formula & space group & functional & remark & result \\
\hline
Rb$_4$SiO$_4$ & C2/c & r2SCAN & - & nearest neighbours (Si–O) 1.66 Å; nearest neighbours (Rb–O) 2.71 Å \\
Ruddlesden-Popper K$_3$Ni$_2$F$_7$ & - & GW (G₀W₀@r2SCAN) & - & calculated band gap 7.15 eV \\
Gd$_2$Pt$_4$ZnSi$_3$ & P$\bar{4}$m2 & r2SCAN & - & sizes of spin moments (with spin-orbit coupling, Gd) 7.07 μB \\
Na2SrNpO4 & P2/m & r2SCAN & - & hole mass (along b) 2.5 m_e; hole mass (along c) 17 m_e \\
Y$_{12}$Pd$_6$Al & Im$\bar{3}$ & r2SCAN & - & states at the Fermi level 0.78 per eV per atom \\
Ca$_2$PdSi & P2$_1$/m & r2SCAN & metallic, and in good metals electrons carry most of the heat & bulk over shear modulus 2.49; longitudinal sound speed 4.58 km/s; transverse sound speed 2.34 km/s; mean sound speed 2.63 km/s; Debye temperature 268 K; minimum lattice thermal conductivity 0.61 W/(m K) \\
Nb$_2$PdSe$_6$ & C2/m & r2SCAN+rVV10 & - & shear modulus 22.0 GPa; Young's modulus 56.0 GPa; Poisson ratio 0.28; density 6.36 g/cm³; hydrostatic bulk modulus 33.6 GPa; universal anisotropy index 3.6 \\
PrHf3F15 & R3m & r2SCAN & - & hole mass (in the ab plane) 21 m_e; hole mass (along c) 35 m_e \\